Calculated properties

Formula, Space group, System, Method, Remark, top zone-centre optical mode [1/cm]
C6H3F3, C2/c, -, r²SCAN+D3(BJ), without LO-TO splitting, 3233
CsUO3Br, P21/m, "+3% uniaxial strain along [010], other dimensions held", r²SCAN, without LO-TO splitting, 843
HgPbSeTe, R3m, -, GGA-PBEsol, without LO-TO splitting, 144
PtAuSb2, P-3m1, -, PET-OMat-S (machine-learned potential), without LO-TO splitting, 155
MoPt2Cu, I4/mmm, -, EAM (force field), without LO-TO splitting, 211
ScRhNiSn, F-43m, -, PET-OMat-S (machine-learned potential), without LO-TO splitting, 231
Rh3PtAl4, R-3m, -, PET-OMat-S (machine-learned potential), without LO-TO splitting, 310
Cd2Hg4Se3Te3, P3m1, -, GGA-PBEsol, without LO-TO splitting, 178
TaIr2Co, Ama2, -, HSE, without LO-TO splitting, 244
Mn5Fe3, Cmmm, -, GGA-PBEsol, doubtful; without LO-TO splitting, 269
NaTaO2, P63/mmc, -, MACE-MPA-0 (machine-learned potential), without LO-TO splitting, 607
Pt2AlSi, P21/m, -, MACE-MPA-0 (machine-learned potential), without LO-TO splitting, 353